Simulation summary

| Compound | Symmetry | Method | Atomic volume [Å3/atom] |
|---|---|---|---|
| Na6P2O5S3 | P1 | r²SCAN+rVV10 | 16 |
| GaAl3 | Pm-3m | r2SCAN | 16 |
| Na2BeSb | R-3m | r2SCAN | 33 |
| NaBP2O7 | Aem2 | r²SCAN+rVV10 | 14 |